Crystal & Space group & System & Theory & V/N [Å³ per atom] \\
\hline
Na2AuNbO4 & P-6m2 & - & DFT-PBE & 15.5 \\
SrMg & #221 & external pressure of 1 GPa & DFT (LDA) & 32.2 \\